| formula | space group | method | result |
|---|---|---|---|
| Ge2WF8 | P-1 | r2SCAN+U+rVV10 | mean on site force constant (Ge) 172 N/m; mean on site force constant (W) 596 N/m; mean on site force constant (F) 126 N/m |
| MnGaSe3 | Pnma | r2SCAN meta-GGA | mean on site force constant (Mn) 106 N/m; mean on site force constant (Ga) 150 N/m; mean on site force constant (Se) 106 N/m |
| A15 V3Si | Pm-3n | r2SCAN meta-GGA | mean on site force constant (V) 142 N/m; mean on site force constant (Si) 172 N/m |
| Ba2O8Ru3 | C2/m, #12 | r2SCAN meta-GGA | mean on site force constant (Ba) 106 N/m; mean on site force constant (Ru) 457 N/m; mean on site force constant (O) 182 N/m |
| NiCr3S6 | R-3 | r2SCAN meta-GGA | mean on site force constant (Ni) 66 N/m; mean on site force constant (Cr) 155 N/m; mean on site force constant (S) 136 N/m |
| LaCu7O12 | Im-3 | r2SCAN meta-GGA | mean on site force constant (La) 206 N/m; mean on site force constant (Cu) 314 N/m; mean on site force constant (O) 201 N/m |
| Ba(BrO3)2·H2O | C2/c, #15 | r2SCAN meta-GGA | mean on site force constant (Ba) 85 N/m; mean on site force constant (H) 277 N/m; mean on site force constant (Br) 646 N/m; mean on site force constant (O) 269 N/m |
| Ca2HfWO6 | P21/c | r2SCAN+U | mean on site force constant (Ca) 116 N/m; mean on site force constant (Hf) 387 N/m; mean on site force constant (W) 473 N/m; mean on site force constant (O) 193 N/m |
| Na5SnP3 | P21/c | r2SCAN meta-GGA | mean on site force constant (Na) 33 N/m; mean on site force constant (Sn) 172 N/m; mean on site force constant (P) 93 N/m |
| orthorhombic K3S4Sb | - | r2SCAN+rVV10 | mean on site force constant (K) 34 N/m; mean on site force constant (Sb) 307 N/m; mean on site force constant (S) 103 N/m |
| I5KPb2 | I4/mcm, #140 | r2SCAN+rVV10 | mean on site force constant (K) 13 N/m; mean on site force constant (Pb) 39 N/m; mean on site force constant (I) 40 N/m |
| trigonal KLiO4S | - | r2SCAN meta-GGA | mean on site force constant (K) 35 N/m; mean on site force constant (Li) 80 N/m; mean on site force constant (S) 1267 N/m; mean on site force constant (O) 363 N/m |
| O3SSr | P2_1/m, #11 | r2SCAN meta-GGA | mean on site force constant (Sr) 94 N/m; mean on site force constant (S) 747 N/m; mean on site force constant (O) 276 N/m |
| Fe6Ge6Nb | P6/mmm, #191 | r2SCAN meta-GGA | mean on site force constant (Nb) 133 N/m; mean on site force constant (Fe) 175 N/m; mean on site force constant (Ge) 140 N/m |
| BaMn2As2 | I4/mmm | r2SCAN meta-GGA | mean on site force constant (Ba) 44 N/m; mean on site force constant (Mn) 107 N/m; mean on site force constant (As) 113 N/m |
| Ba2LaO6Ta | R-3, #148 | r2SCAN meta-GGA | mean on site force constant (Ba) 87 N/m; mean on site force constant (La) 213 N/m; mean on site force constant (Ta) 431 N/m; mean on site force constant (O) 149 N/m |
| O7Pd2Sc2 | Fd-3m, #227 | r2SCAN meta-GGA | mean on site force constant (Pd) 638 N/m; mean on site force constant (Sc) 154 N/m; mean on site force constant (O) 246 N/m |
| BaY2PdO5 | P4/mbm | r2SCAN meta-GGA | mean on site force constant (Ba) 94 N/m; mean on site force constant (Y) 212 N/m; mean on site force constant (Pd) 403 N/m; mean on site force constant (O) 167 N/m |
| ordered In0.5Al0.5O | R-3m, #166 | r2SCAN meta-GGA | mean on site force constant (In) 147 N/m; mean on site force constant (Al) 293 N/m; mean on site force constant (O) 233 N/m |
| H6MnO6Sr2 | P2_1/c, #14 | r2SCAN+U | mean on site force constant (Sr) 117 N/m; mean on site force constant (Mn) 155 N/m; mean on site force constant (O) 330 N/m; mean on site force constant (H) 272 N/m |
| Ba2CaCu2O6Zn | P4/mmm, #123 | r2SCAN meta-GGA | mean on site force constant (Ba) 107 N/m; mean on site force constant (Ca) 118 N/m; mean on site force constant (Cu) 230 N/m; mean on site force constant (Zn) 288 N/m; mean on site force constant (O) 149 N/m |
| AgCuGeTe4Zn | I-4, #82 | r2SCAN+rVV10 | mean on site force constant (Ag) 66 N/m; mean on site force constant (Cu) 78 N/m; mean on site force constant (Zn) 73 N/m; mean on site force constant (Ge) 144 N/m; mean on site force constant (Te) 121 N/m |
| Se2Si | P2_1/c, #14 | r2SCAN+rVV10 | mean on site force constant (Si) 254 N/m; mean on site force constant (Se) 148 N/m |
| CsCuLa2S3Te | Cmcm, #63 | r2SCAN+rVV10 | mean on site force constant (Cs) 31 N/m; mean on site force constant (La) 130 N/m; mean on site force constant (Cu) 41 N/m; mean on site force constant (Te) 73 N/m; mean on site force constant (S) 97 N/m |